Q: What does LAK on r2SCAN geometries give for an O atom (of a hydroxyl; neighbours Ga at 1.84 Å (which has 4 O), Ga at 1.88 Å (4 O); H at 0.996 Å; 1.0 Å from the defect) at interstitial H (charge -1; as a hydroxyl; nearest metals Ga at 2.4 Å, Ga at 2.5 Å, Zn at 2.8 Å, Ga at 2.8 Å and Zn at 3.3 Å) in amorphous Ga-Zn oxide (Ga:Zn = 1:2) (remark: such values missed their lab check; a learned potential made the glass; it may ionize in a larger cell; metals trap two of the electrons, and in HSE06 such forms are almost never as stable as charge +1; includes a lasting rearrangement of the glass)?
A: The ¹⁷O quadrupolar coupling constant C_Q is 6.67 MHz and the EFG tensor asymmetry is 0.62.

Task: estimate the LAK on r2SCAN geometries result for an O atom (bonded to 2 In and 2 Zn; to 2 In and 1 Zn without the defect; 3.82 Å from the defect) at an O vacancy with one H 2.5 Å away (charge -1; as H on metal; the missing O was bonded to 2 In and 2 Zn; the metals nearest to the vacant site are In at 1.6 Å, In at 1.9 Å, In at 2.5 Å, Zn at 2.5 Å and Zn at 2.8 Å) in In-Ga-Zn oxide (amorphous, 5:1:6 metal atomic ratio) (remark: such values missed their lab check; a learned potential made the glass; it may ionize in a larger cell; metals trap two of the electrons, and in HSE06 such forms are almost never as stable as charge +1; includes a lasting rearrangement of the glass).
Answer: ¹⁷O quadrupolar coupling constant C_Q 2.03 MHz